DFT results

- t-ZrO2 (P42/nmc), film constrained in plane to the (001) net of the polar phase, biaxially strained by +2%, in its own energetically favored orientation: r2SCAN+rVV10 (remark: the tetragonal cell is distorted, and is tetragonal only on average) average QTAIM atomic charge of Zr 2.68 e, average QTAIM atomic charge of O -1.34 e